First-principles data

PBEsol run on orthorhombic ordered Rb0.5K0.5AlF4 in #65, neutral missing fluorine atom (v_F) (site 3 of 3), 24 atoms per supercell finished: average displacement of first-nearest-neighbor atoms away from the defect site = -0.019 Å, maximum host-atom displacement = 0.106 Å